{"compound": "YCoNi2", "space_group": "R-3m", "method": "r2SCAN meta-GGA", "worst-axis resistivity scaling figure of merit ρ0 × λ [×10⁻¹⁶ Ω m²]": 18.3, "degree of spin polarization of the current [%]": 39}